First-principles data

r²SCAN gives neutral V_O (next to 1 Zn) in SnZn3CdO6 in R3m (33-atom host supercell, chemical potentials taken from the elemental phases) an E_form of 3.1 eV. mBEEF predicts that neutral V_Al (site 1 of 2) in Al2InYN4 in I-4 (40-atom host supercell, chemical potentials taken from the elemental phases) (remark: doubtful: it includes the strain energy of another functional's geometry) has an E_form of 8.8 eV. PET-MAD-S 1.6 (machine-learned potential) predicts that neutral In_Pt in In3Pt2Y2 in C2/m (28-atom host supercell, chemical potentials taken from the elemental phases) has an E_form of 2.0 eV. PET-OMat-S (machine-learned potential) gives neutral V_Y in Rh2RuYC in P4/mmm (30-atom host supercell, chemical potentials taken from the elemental phases) an E_form of 4.8 eV.